Calculated properties

α-TiNBr
functional: G0W0 with the Wannier-Mott model (from r2SCAN)
remark: with the Wannier-Mott model standing in for that equation
calculated optical gap by G0W0 and the Bethe-Salpeter equation: 1.45 eV

cesium lutetium cadmium telluride (CsLuCd<sub>3</sub>Te<sub>5</sub>) (R3m, no. 160)
functional: r²SCAN
formation energy: -0.95 eV per atom

cobalt silicide (CoSi<sub>2</sub>) (Cmce, no. 64)
functional: r²SCAN
formation energy: -0.34 eV per atom
experimental value: CoSi2 (Fm-3m): formation enthalpy = -100 kJ/mol

Y2CuO4 (Cmce)
functional: PBEsol
volume: 12.2 Å³ per atom